Q: What does scattering in proportion to the density of states in r2SCAN with spin-orbit coupling give for As1 K1 Zn1 (P6_3/mmc, No. 194) (temperature: 300, doping: 20)?
A: The Seebeck coefficient at 300 K and an electron concentration of 10²⁰ cm⁻³ with a scattering rate proportional to the density of states is 4 uV/K and the S (p = 10²⁰ cm⁻³, T = 300 K, τ⁻¹ ∝ DOS) is 11 uV/K.